RPA@r2SCAN predicts that BGaN2 (P-4m2) has a formation energy of -0.61 eV/atom.
HSE predicts that BaPb2SrTe4 (P2/m) has a theoretical band gap of 2.15 eV.
PBE0 gives C8H6I4 (P-1) a theoretical smallest direct gap of 4.155 eV.
GGA-PBEsol predicts that RbTaCl6 (C2/m) (remark: doubtful: it relaxed to a cell whose proportions differ from the given one's by over 8%) has a formation energy of -1.61 eV/atom. Experimentally, RbTaCl6 (phase not stated) has a formation enthalpy of -1363.9 kJ/mol (single crystal, 298 K).
HSE gives Cl6CsHgTl (P312) a formation energy of -1.05 eV/atom.
PET-OMAD-S (machine-learned potential) gives AlGa2N3 (C222) a formation energy of -0.90 eV/atom.
AM05 predicts that CrHf2Mn3 (R-3m) has a density of states within about 0.2 eV of the Fermi level of 0.983 states/eV per atom, a spin polarisation near the Fermi level of 35.64 % and a largest spin moment on one atom of 0.915 μB.
HSE predicts that FeCo4Pt6Cu (Pmm2) (remark: doubtful: the cell isn't fully relaxed) has a density of states within about 0.4 eV of the Fermi level of 0.277 states/eV per atom, a spin polarisation near the Fermi level of -24.00 % and a largest spin moment on one atom of 3.608 μB.
TM gives Mg2PbTe4Zn (Pm) an onset of strong absorption (10 per μm) of 2.001 eV, a reflectance at 589 nm of 34.76 %, a refractive index at 589 nm of 3.755, an extinction coefficient at 589 nm of 0.642, a refractive index at 193 nm of 1.210 and an extinction coefficient at 193 nm of 2.132.
GGA-PBEsol gives InB3SbAs3 (P1) a formation energy of 0.26 eV/atom.
PET-OMAD-S (machine-learned potential) predicts that C4Nb3ScY (Cm) ((001) biaxial strain, ε = -1.2%) has an energy relative to the unstrained cell of 4.994 meV/atom and a mean in-plane stress, positive in tension of -5.125 GPa.
r²SCAN gives InO3V (P6_3/mmc) (with the lattice vectors of VGaO3) a reflectance at 589 nm of 10.98 %, a refractive index at 589 nm of 1.984, an extinction coefficient at 589 nm of 0.108, a refractive index at 193 nm of 2.383 and an extinction coefficient at 193 nm of 0.966.
r²SCAN gives Fe4V5W (P4/mmm) (remark: doubtful) a net magnetic moment of 0.28 μB/atom.
r²SCAN predicts that TaN (P-62m) (+3% uniaxial strain along [1-100], other dimensions held) (remark: doubtful: the average over energy may be far from the value at the Fermi level itself, and can even change the other way) has a density of states within about 0.2 eV of the Fermi level of 0.093 states/eV per atom.
MACE-MPA-0 (machine-learned potential) predicts that HfMg2Pb (P4/mmm) has an elastic constant C44 of 47.71 GPa, a Poisson's ratio (Hill average) of 0.268, a longitudinal speed of sound in a polycrystal of 3.647 km/s, a transverse speed of sound in a polycrystal of 2.052 km/s and an elastic Debye temperature of 242.2 K.
rSCAN predicts that Al4Ta3 (Immm) (remark: doubtful: it includes the strain energy of another functional's geometry) has a formation energy of -0.21 eV/atom.
GGA-PBEsol predicts that 2H-AlCuO2 (P6_3/mmc) (+2.4% strain applied along the [11-20] axis) has a mean electron effective mass of 0.67 m_e.
GGA-PBEsol gives CsCu2H3O10S2 (C2/m) a formation energy of -1.28 eV/atom.
GGA-PBEsol gives CuGeAsSe (R3m) a density of states within about 0.2 eV of the Fermi level of 0.167 states/eV per atom and a mean Fermi velocity of 4.343 10⁵ m/s.
r²SCAN predicts that NbPd2 (Immm) has a density of states within about 0.2 eV of the Fermi level of 0.592 states/eV per atom and a mean Fermi velocity of 5.686 10⁵ m/s.
HSE predicts that La3YSc2O9 (P3m1) (remark: doubtful) has a hole mass (harmonic mean over directions) of 6.146 m_e.
HSE06+D3(BJ) gives C8H20Cu2I2N4S4 (P-1) (at 1 GPa) (remark: doubtful: the cell may not be fully relaxed) a theoretical smallest direct gap of 3.239 eV and a hole mass (harmonic mean over directions) of 3.402 m_e.
r²SCAN predicts that Ba4O3 (R-3m) (under an applied pressure of 1 GPa) has a change in volume of -2.204 %.
PBEsol+DMFT gives La2Mn3Sn4Zn (P-4m2) (remark: not the ground state) a largest lasting moment of a d shell in the paramagnet of 3.431 μB and a largest instantaneous moment of a d shell of 3.591 μB.
LDA gives CuHfPd (I4mm) (remark: doubtful: it includes the strain energy of another functional's geometry) a formation energy of -0.54 eV/atom.
r²SCAN predicts that Al3AsGa5Sb7 (Pmm2) has a volume of 28.3 Å³/atom.
HSE gives CoPd2 (Cmcm) (parallel spin alignment) a net magnetic moment of 0.96 μB/atom.
r2SCAN+D3(BJ)-ATM gives joséite-B (Bi4STe2) (with the lattice vectors of Sb4Te2S) a theoretical band gap of 0.00 eV.
PET-OMat-S (machine-learned potential) predicts that Co5Rh4 (I4/mmm) has a volume of 12.4 Å³/atom.
HSE06+D3(BJ) gives Ag2TiCl6 (R-3) (on the lattice of Ag2ZrCl6) a theoretical band gap of 2.87 eV.
HSE predicts that Li2PbS2Se2Sn (P2) ((001) plane strained biaxially by +1.5%, remaining dimensions unchanged) has a theoretical band gap of 2.68 eV.
HSE gives InNa4S8ScY2 (C2/m) (with the lattice vectors of Na4Y2ScInSe8) a theoretical band gap of 2.02 eV.